Simulation summary

r2SCAN meta-GGA run on a-InGaZnO₄ at a low density of 4.75 g/cm³, O atom (bonded to 1 Ga and 2 Zn; 3.71 Å from the defect) at an O vacancy (charge 0; the missing O was bonded to 1 In, 1 Ga and 1 Zn; nearest metals In at 1.5 Å, Zn at 1.7 Å, Ga at 2.7 Å, Zn at 2.9 Å and Zn at 3.5 Å) (remark: such values missed their lab check; a learned potential made the glass; includes a lasting rearrangement of the glass) finished: oxygen-17 quadrupolar coupling C_Q = 4.85 MHz, EFG asymmetry parameter η = 0.73